r²SCAN+SOC run on CaPd2Zn2 in #139, neutral Zn vacancy (VZn) (4-fold site), 30-site supercell, all Δμ = 0 relative to the elemental phases (remark: doubtful: it includes the strain energy of another functional's geometry) finished: formation energy = 1.17 eV
r2SCAN meta-GGA run on ScAuO3 in #65, neutral interstitial Li atom (Li_i), 30-site supercell, all Δμ = 0 relative to the elemental phases finished: formation energy = -2.08 eV
DFT-LDA run on Sr3NbAl2O9 in #164, neutral Sr vacancy (VSr) (site 2 of 2), 45-site supercell, all Δμ = 0 relative to the elemental phases (remark: doubtful: it includes the strain energy of another functional's geometry) finished: formation energy = 9.86 eV
HSE06 hybrid DFT run on MgPbSn2Te4 in #10, neutral Te vacancy (VTe) (next to 1 Mg, 2 Pb and 3 Sn), 32-site supercell, all Δμ = 0 relative to the elemental phases (remark: doubtful: it includes the strain energy of another functional's geometry) finished: formation energy = 2.25 eV
HSE06 hybrid DFT run on Sr2CaAu2 in #127, neutral Sr vacancy (VSr), 40-site supercell, all Δμ = 0 relative to the elemental phases (remark: doubtful: it includes the strain energy of another functional's geometry) finished: formation energy = 1.70 eV
HSE06 hybrid DFT run on CaLa2Ag6 in #191, neutral Ag vacancy (VAg), 27-site supercell, all Δμ = 0 relative to the elemental phases (remark: doubtful: it includes the strain energy of another functional's geometry) finished: formation energy = 0.77 eV
AM05 run on Sr3RuO6 in #148, neutral O vacancy (VO) (site 2 of 2), 40-site supercell, all Δμ = 0 relative to the elemental phases (remark: doubtful: it includes the strain energy of another functional's geometry) finished: formation energy = 2.54 eV
DFT (PBEsol) run on BaSbAsO6 in #149, neutral O vacancy (VO), 27-site supercell, all Δμ = 0 relative to the elemental phases finished: formation energy = 3.20 eV